DFT results

crystal  symmetry  system  functional  volume [Å³/atom]
KLiCdS2  I-4m2  -  HSE06  23.6
CaPdAg4  F-43m  +0.5% biaxial strain in the (111) plane  PBEsol  18.7